DFT results

Crystal	Space group	System	Functional	Substitutional energy [eV]
monoclinic yttrium indium sulfide Y4InS2	P2_1/m, No. 11	germanium atom occupying an indium lattice site (GeIn), 1 out of 4	PET-MAD-S 1.6 (machine-learned potential)	-0.64